Simulation summary

| compound | symmetry | system | functional | remark | ΔE$_{sub}$ [eV] |
|---|---|---|---|---|---|
| In1 Sb1 Te2 | - | As$_\text{Te}$ defect (5-fold site) in a sheet, 1/16 substitution | HSE06 | doubtful: it includes the strain energy of another functional's geometry | 0.50 |
| YB4 | P4/mbm | Sc substituting for Y, 1 in 8 | HSE06 | - | 0.75 |